First-principles data

| Crystal | Symmetry | System | Functional | Remark | Result |
|---|---|---|---|---|---|
| the gas-phase dissociation SOBr2⁺ → SOBr⁺ + Br | - | - | ωB97M-V//ωB97X-D3(BJ) | not checked against measurements | dissociation energy at 0 K 0.65 eV |
| amorphous Ga-Zn-O with Ga:Zn = 5:1 | - | O atom (bonded to 3 Ga; 3.52 Å from the defect) at interstitial H (charge +1; as a hydroxyl; nearest metals Ga at 2.5 Å, Ga at 2.5 Å, Zn at 2.5 Å, Zn at 2.5 Å and Ga at 2.6 Å) | DFT (r2SCAN) | not checked against measurements; a learned potential made the glass; includes a lasting rearrangement of the glass; without the cell's charged background, about 0.2 eV higher per unit of positive charge; with the core hole its sign may differ | initial-state contribution to the O 1s binding energy shift from the average over O atoms in the defect-free film -0.18 eV; ΔE$_{B}$(O 1s, initial state) with respect to the same site in the defect-free cell 0.07 eV |
| Mo3Al | Pm-3n | H trapped at a vacancy of Al, H next to 3 Mo | RPBE on rescaled r²SCAN geometries | not checked against measurements | binding energy of interstitial hydrogen to the vacancy excluding ZPE (positive for attraction) 0.88 eV; E$_{b}$(H–vacancy) for interstitial H (positive = bound, incl. r²SCAN ZPE) 0.93 eV |
| monoclinic (P21/c) HfO2 with Si on 6.25% of the cation sites and uncompensated vacancies on 3.12% of the O sites | - | stress-free, one quasi-random Hf30Si2O62 cell | DFT (PBEsol) | not checked against measurements | energy referenced to the polar Pca21 structure -75.8 meV per formula unit |